First-principles data

r²SCAN+U shifted to the HSE06 gap predicts that perovskite ScCrO3 has a refractive index n (λ → ∞) of 2.17, a high-frequency dielectric constant ε_∞ of 4.70, an index of refraction n for 589 nm light of 2.22, a birefringence Δn at long wavelengths of 0.061, a birefringence at a wavelength of 589 nm of 0.064 and an Abbe number V_d of 32.